Calculated properties

Within r2SCAN+rVV10, KIr$_3$Te$_6$ (space group R-3) (non-spin-polarized) is found to have a B$_0$ of 24 GPa. Fe6Rh2N (space group Cmmm) was studied in r2SCAN meta-GGA, where its maximum local magnetic moment equals 3.15 μB, its magnetization equals 2.01 T, its absolute value of the spin polarization at E$_F$ equals 28 % and its FM stabilisation energy against the most favourable competing order equals 16.7 meV per magnetic atom. Eu$_2$Os$_2$I (space group P6$_3$/mmc) was studied in r2SCAN+rVV10, where its density equals 9.81 g cm⁻³, its energy relative to the most stable decomposition products equals -34 meV per atom, its crystal binding energy relative to isolated atoms equals 5.30 eV atom⁻¹ and its total density of states (TDOS) at E$_F$ equals 0.56 per eV per atom. Within r2SCAN meta-GGA, YZnSi (space group I4$_1$md) is found to have a B$_0$ of 94 GPa. YScCl$_6$ (space group R3) was studied in G0W0 with the Bethe-Salpeter equation (from r2SCAN) (remark: estimated for the indirect exciton, with the direct one at 5.62 eV), where its calculated E$_g$^opt (G0W0+BSE) equals 5.39 eV. Within r2SCAN+U, LiMn2FeF8 (space group P-1) is found to have a formation energy from the elements of -2.87 eV atom⁻¹. Within r2SCAN meta-GGA, ZrVCo$_4$Ga$_2$ (space group P4/mmm) is found to have a maximum local magnetic moment of 1.27 μB, a magnetization of 0.00 T, an absolute value of the spin polarization at E$_F$ of 0.0 % and a FM stabilisation energy against the most favourable competing order of -34 meV per magnetic atom. SrIr$_2$GeAs (space group P4/nmm) was studied in r2SCAN meta-GGA, where its formation energy from the elements equals -0.68 eV atom⁻¹.